First-principles data

formula  case  theory  remark  initial-state Al 2p binding-energy shift from the perfect crystal (one atom 2.4 Å from the defect's centre) [eV]  initial-state Al 2p binding-energy shift from the perfect crystal (one atom 2.6 Å from the defect's centre) [eV]  initial-state Al 2p binding-energy shift from the perfect crystal (one atom 3.2 Å from the defect's centre) [eV]  initial-state Al 2p binding-energy shift from the perfect crystal (one atom 3.6 Å from the defect's centre) [eV]
alpha-Al2O3  Ge_{Al}–Cl_{O} pair, defect charge of -2  r2SCAN  such values missed their lab check, which had only other elements  -0.66  -0.95  -0.52  -1.01